DFT results

At the ωB97M-V/SMD//B3LYP-D4 level, the aqueous-phase reaction between HCl and Ti(OH)3(NHTi(OH)3) producing Ti(OH)3(NH2) and TiCl(OH)3 (1 M undissociated species in pure water, implicit solvent only) (remark: checked against only a few measurements) shows a Gibbs energy of reaction at 25 °C of -110.3 kJ/mol and an electronic energy of reaction of -101.8 kJ/mol.